Simulation summary

A dilute V solute in CaIrZn3 (P4/nmm) was studied in r²SCAN (remark: it replaces Zn), where its heat of solution at saturation equals 1.08 eV, its change of volume equals 0.9 Å³ per solute atom and its solute moment equals 1.9 μB.